First-principles data

Calculations on Mn2P (Cmcm) with r²SCAN yield a magnetic moment of 0.00 Bohr magnetons per atom.
With r²SCAN, we obtain for LiLuO2 (Pnma, no. 62) a magnetic moment of 0.00 Bohr magnetons per atom.
With r2SCAN+U, we obtain for Rb3CoFe3O8 (P1, no. 1) a magnetic moment of 0.00 Bohr magnetons per atom.
Calculations on Li4Ag2F11 (Cm, no. 8) with r²SCAN yield a magnetic moment of 0.00 Bohr magnetons per atom.
With r²SCAN, we obtain for Na3Ca3GaP4 (P63mc, no. 186) a magnetic moment of 0.00 Bohr magnetons per atom.
With r²SCAN, we obtain for CeZnAsN (R-3m, no. 166) a magnetic moment of 0.00 Bohr magnetons per atom.
With HSE06, we obtain for AlB3O6 (C2) a magnetic moment of 0.00 Bohr magnetons per atom.
With r2SCAN+U, we obtain for CoGeF6 (R-3) a magnetic moment of 0.00 Bohr magnetons per atom.
With r2SCAN+rVV10, we obtain for Na2ScInBr6 (Cmc21, no. 36) a magnetic moment of 0.00 Bohr magnetons per atom.
Calculations on Ta2Os5IrB (P4/nmm, no. 129) with PBE yield a magnetic moment of 0.00 Bohr magnetons per atom.
With optB86b-vdW, we obtain for PbAu2S2 (C2/c, no. 15) a magnetic moment of 0.00 Bohr magnetons per atom.
Calculations on WMnFe (Imma, no. 74) with r²SCAN yield a magnetic moment of 0.00 Bohr magnetons per atom.
Calculations on ThNiPN (P4/nmm, no. 129) with r²SCAN yield a magnetic moment of 0.00 Bohr magnetons per atom.
Calculations on KSbN2 (R-3m, no. 166) with r²SCAN yield a magnetic moment of 0.00 Bohr magnetons per atom.
Calculations on CaZrNb2N4 (Pnnm, no. 58) with r²SCAN yield a magnetic moment of 0.00 Bohr magnetons per atom.
Calculations on Ca2MgN2 (I4/mmm, no. 139) with r²SCAN yield a magnetic moment of 0.00 Bohr magnetons per atom.
Calculations on UAu2Al2 (P4/nmm, no. 129) with r²SCAN yield a magnetic moment of 0.00 Bohr magnetons per atom.
With r²SCAN, we obtain for YFe2Rh3Sb3 (Imm2) a magnetic moment of 0.78 Bohr magnetons per atom.
Calculations on Ba3Y2UO9 (P63/mmc) with r²SCAN yield a magnetic moment of 0.00 Bohr magnetons per atom.
Calculations on CaGdReO6 (C222, no. 21) with r²SCAN yield a magnetic moment of 0.00 Bohr magnetons per atom.
Calculations on V11Rh5 (P-4m2, no. 115) with r²SCAN yield a magnetic moment of 0.00 Bohr magnetons per atom.
Calculations on Li3Ir2Si6 (P3m1, no. 156) with r²SCAN yield a magnetic moment of 0.00 Bohr magnetons per atom.
With r2SCAN+rVV10, we obtain for cesium germanium tribromide (CsGeBr3) (P212121, no. 19) a magnetic moment of 0.00 Bohr magnetons per atom.
With r²SCAN, we obtain for TmIrGe2 (Immm, no. 71) (remark: 4f moments left out) a magnetic moment of 0.00 Bohr magnetons per atom.
Calculations on HfBe2 (P6/mmm, no. 191) with r²SCAN yield a magnetic moment of 0.00 Bohr magnetons per atom.
Calculations on Tl2Ge(BO3)2 (R-3m, no. 166) with r²SCAN yield a magnetic moment of 0.00 Bohr magnetons per atom.
Calculations on FeMoO4Br (Imm2, no. 44) with r2SCAN+U+rVV10 yield a magnetic moment of 0.00 Bohr magnetons per atom.
With r²SCAN, we obtain for Cs2MnPdF6 (Fm-3m, no. 225) a magnetic moment of 0.30 Bohr magnetons per atom.
Calculations on CuPO4 (C2/c, no. 15) with r²SCAN yield a magnetic moment of 0.00 Bohr magnetons per atom.
With HSE06, we obtain for Li2BeB2O5 (C2, no. 5) a magnetic moment of 0.00 Bohr magnetons per atom.
Calculations on Mn2TlAsTe (Cmcm) with r²SCAN yield a magnetic moment of 0.00 Bohr magnetons per atom.
With r²SCAN, we obtain for LaAgAl (Pnma, no. 62) a magnetic moment of 0.00 Bohr magnetons per atom.